Formula, Space group, Case, Theory, Result
LaB₆ (lanthanum hexaboride), Pm3̄m, -, r2SCAN meta-GGA, electronic density of states near the Fermi level (within about 0.2 eV) 0.124 states/eV per atom
Cu, Fm-3m, -, RPBE, electronic density of states near the Fermi level (within about 0.2 eV) 0.314 states/eV per atom; average vF 10.68 10⁵ m/s
Mo₆PtAl, Pm3̄, -, DFT-LDA, electronic density of states near the Fermi level (within about 0.2 eV) 0.518 states/eV per atom
AlB2-type niobium diboride, -, -, DFT (PBE), electronic density of states near the Fermi level (within about 0.2 eV) 0.344 states/eV per atom; average vF 8.117 10⁵ m/s; Drude plasma energy ħω_p averaged over directions 8.428 eV; in-plane Drude plasma frequency 8.315 eV; c-axis Drude plasma frequency 8.648 eV; mean ρ0 × λ over crystal directions 6.031 10⁻¹⁶ Ω m²
Ta₂Nb₂MoC₅, R3̄m, -, r2SCAN+rVV10, electronic density of states near the Fermi level (within about 0.2 eV) 0.376 states/eV per atom
WNbC₂, Pmm2, with the lattice vectors of WVC₂, r2SCAN meta-GGA, electronic density of states near the Fermi level (within about 0.2 eV) 0.507 states/eV per atom; average vF 4.383 10⁵ m/s
TaNbVN₃, P3m1, under uniaxial strain of +1% in the [11̄00] direction, MS2, electronic density of states near the Fermi level (within about 0.2 eV) 0.088 states/eV per atom
AlBP₂, P3̄m1, -, PBE+D3(BJ), electronic density of states near the Fermi level (within about 0.2 eV) 0.299 states/eV per atom